First-principles data

| compound | space group | theory | result |
|---|---|---|---|
| Zn2(O2)F4 | Cm, monoclinic | r2SCAN+rVV10 | me*[100] 3.2 m_0; effective electron mass in the b direction 7.2 m_0 |
| CsRbPbCl4 | I4mm | HSE06 | calculated energy band gap 3.35 eV |
| InTeS | Cmcm, orthorhombic | r2SCAN+rVV10 | ħω_p 3.89 eV; RMS Fermi velocity 10.1 ×10⁵ m/s; bulk resistivity × electron mean free path 38.6 ×10⁻¹⁶ Ω m²; lowest Drude plasma frequency 0.71 eV; largest principal plasma frequency 6.31 eV; ρλ along the most favorable axis 17.2 ×10⁻¹⁶ Ω m² |
| HgCdTe2 | Pbcn | HSE06 | calculated minimum direct energy gap 1.50 eV; calculated band gap with SOC 1.24 eV; calculated smallest direct gap including spin–orbit coupling (SOC) 1.24 eV |